Simulation summary

formula & space group & system & method & ionization potential (IP) [eV] \\
\hline
CdHgTe2 & P21/c & sheet, 1 layer & HSE12 & 6.03 \\